According to r²SCAN on HSE06 geometries, the complex formed by a Ga substitutional on Mg and H in an interstitial position in Mg1 O1 (Fm-3m, #225) (charge +1, spin 1/2, about C4v symmetry, nucleus: Mg with 6 O at 1.93 to 2.12 Å, 2.97 Å from the atom with the most spin) (remark: this charge is never the stable one; the isotropic part lacks core polarization) has an isotropic part of the ²⁵Mg hyperfine tensor of -8.47 MHz and an axial component b of the ²⁵Mg hyperfine tensor (A∥ = A_iso + 2b) of -0.74 MHz. At the hybrid DFT (HSE06) level, the complex formed by a Mg substitutional on Al and a N substitutional on O in alpha-Al2O3 (charge -1, spin 1/2, about C1 symmetry, nucleus: Mg with 5 O at 1.93 to 2.12 Å and 1 N at 2.18 Å, part of the defect, 2.18 Å from the atom with the most spin) (remark: the isotropic part lacks core polarization) shows an isotropic part of the ²⁵Mg hyperfine tensor of -3.51 MHz and an axial component b of the ²⁵Mg hyperfine tensor (A∥ = A_iso + 2b) of -1.28 MHz.